Simulation summary

r²SCAN run on pyrite-type GeN2 (space group Pa-3, no. 205) (remark: without LO-TO splitting) finished: highest Γ-point phonon frequency = 983 1/cm